Computed values

HSE predicts that Th2O2NF (space group R3m) has a magnetization M of 0.00 μB/atom. r2SCAN+rVV10 predicts that CuZn2AlS4 (space group Pnma) has a magnetization M of 0.00 μB/atom. GGA-PBEsol gives DyFeNiSi$_2$ (dysprosium iron nickel silicide) (space group I-4m2, no. 119) (remark: 4f moments left out) a magnetization M of 0.00 μB/atom. r²SCAN gives RhLaSi$_2$As (space group I4mm, no. 107) a magnetization M of 0.00 μB/atom. r²SCAN predicts that Th$_5$O$_6$Se$_4$ (space group I4/mmm, no. 139) has a magnetization M of 0.00 μB/atom. r²SCAN gives NaNiCoO$_4$ (sodium nickel cobalt oxide) (space group P2/m, no. 10) a magnetization M of 0.00 μB/atom. r²SCAN predicts that ZnSiSb2 (space group I-42d) has a magnetization M of 0.00 μB/atom. r²SCAN predicts that W$_2$CO$_2$ (space group R-3m, no. 166) has a magnetization M of 0.00 μB/atom. r²SCAN predicts that Nd$_3$Cu$_4$Ge$_4$ (neodymium copper germanide) (space group Immm, no. 71) (remark: 4f moments left out) has a magnetization M of 0.00 μB/atom. r2SCAN+rVV10 gives CsInHf$_2$O$_6$ (cesium indium hafnium oxide) (space group P-1, no. 2) a magnetization M of 0.00 μB/atom. r²SCAN gives CaPtGe$_3$ (calcium platinum germanide) (space group I4mm, no. 107) a magnetization M of 0.00 μB/atom. r²SCAN gives SnF2 (space group Fm-3m) a magnetization M of 0.00 μB/atom. r²SCAN predicts that the Ta-Sn compound TaSn$_2$ (space group Fddd, no. 70) has a magnetization M of 0.00 μB/atom. GGA-PBE gives ScZr3 (space group I4/mmm) a magnetization M of 0.00 μB/atom. r²SCAN gives the Pt-Tl-Pb compound Pt$_3$TlPb$_2$ (space group P6/mmm, no. 191) a magnetization M of 0.00 μB/atom. r²SCAN predicts that SnInPt$_2$La$_2$Ge$_2$ (space group Pmmn, no. 59) has a magnetization M of 0.00 μB/atom. r²SCAN gives B2 CoAl (space group Pm-3m) a magnetization M of 0.00 μB/atom. r²SCAN predicts that Sr$_3$CaZrO$_6$ (strontium calcium zirconium oxide) (space group R-3c, no. 167) has a magnetization M of 0.00 μB/atom. r²SCAN gives LaOBr (space group P4/nmm, no. 129) a magnetization M of 0.00 μB/atom. r²SCAN gives ErAlB$_4$ (erbium aluminum boride) (space group Cmmm, no. 65) (remark: 4f moments left out) a magnetization M of 0.00 μB/atom. r2SCAN+rVV10 gives Y$_2$H$_3$Se (space group P4/nmm, no. 129) a magnetization M of 0.00 μB/atom. r²SCAN predicts that CaSeO$_4$ (space group I4$_1$/a, no. 88) has a magnetization M of 0.00 μB/atom. r²SCAN gives the Y-Ni-Cu compound YNi$_4$Cu (space group P6/mmm, no. 191) (remark: the magnetic order is undecided) a magnetization M of 0.20 μB/atom. r²SCAN gives Y3Ni7B2 (space group R-3m) a magnetization M of 0.00 μB/atom. r²SCAN gives TiMo$_2$Si$_6$ (titanium molybdenum silicide) (space group C222, no. 21) a magnetization M of 0.00 μB/atom. r2SCAN+rVV10 gives BaSbF$_5$ (space group Pbcm, no. 57) a magnetization M of 0.00 μB/atom. r²SCAN gives Co$_2$HfSi (cobalt hafnium silicide) (space group Fm-3m, no. 225) a magnetization M of 0.50 μB/atom. GGA-PBE gives SrAg2Ge2 (space group I4/mmm) a magnetization M of 0.00 μB/atom. r²SCAN predicts that BaLaAl6 (space group Pmma) has a magnetization M of 0.04 μB/atom. r²SCAN predicts that Zr3AuO (space group Cmcm) has a magnetization M of 0.00 μB/atom. r2SCAN+D4 gives ZrNF (space group Pmmn) a magnetization M of 0.00 μB/atom. r²SCAN gives the U-Al compound UAl$_4$ (space group Imma, no. 74) a magnetization M of 0.00 μB/atom.